DFT results

rev-vdW-DF2 predicts that Ru(acac)3(ads) → Ru(CH3C(O)CHC(CH2)O)(acac)2(ads) + H(ads) on Si-precovered Ru(0001) (15.7 Si/nm²) (1.59 nm² cell, acac: acetylacetonate) (remark: this method missed its lab check on clean surfaces' barriers; the search may have missed a lower arrangement of the layer; it binds differently on the clean surface; the clean surface's cell may differ in width) has a change in apparent activation energy relative to the clean surface, both measured from the gas phase of 2.64 eV. optB88-vdW//rev-vdW-DF2 gives the reaction Ir(CH2CCH2)(CO)3* → Ir(CO)3* + CH2CCH2* on Ir(111) precovered with 6.2 CH3C per nm² (1.61 nm² cell) (remark: the same calculation in rev-vdW-DF2 missed its lab check on clean surfaces' barriers; the clean surface's cell may differ in width) a change in apparent activation energy relative to the clean surface, both measured from the gas phase of 1.38 eV. r²SCAN+rVV10//rev-vdW-DF2 gives HCHO(ad) → CH2(ad) + O(ad) on Cp/Mo(110) (Cp precoverage 2.3 × 10¹⁴ cm⁻²) (simulation cell of 1.75 nm² in the surface plane) (remark: the same calculation in rev-vdW-DF2 missed its lab check on clean surfaces' barriers; the clean surface's cell may differ in width) a change in apparent activation energy relative to the clean surface, both measured from the gas phase of 0.10 eV.